Computed values

1. BiRbS₂ [R3̄m, No. 166]: r2SCAN+rVV10 crystal density 5.25 g/cm^3, energy relative to competing phases -54 meV per atom, E_coh 3.32 eV per atom
2. InTi₂V [P4/mmm, No. 123]: DFT (r2SCAN) V/N 17.4 Å^3/atom
3. C₄CoSc₃ [Immm, No. 71], (112) facet: DFT (r2SCAN) work function 3.30 eV
4. CuLi₂Sb [F4̄3m, No. 216], (331) facet: r2SCAN+rVV10 (remark: may be polar) surface energy per unit area 0.74 J/m^2
5. AlC₄Ti₃ [Pm3̄m, No. 221]: DFT (r2SCAN) K_0 246 GPa
6. Be₁₇Ti₂ [R3̄m, No. 166]: DFT (r2SCAN) magnetization M 0.00 μB/atom
7. AlNaO₄Pt [Imma, No. 74]: r2SCAN+rVV10 K_0 154 GPa
8. AuCaSb [P6₃/mmc, No. 194], (101̄3) facet: r2SCAN+rVV10 work function 3.29 eV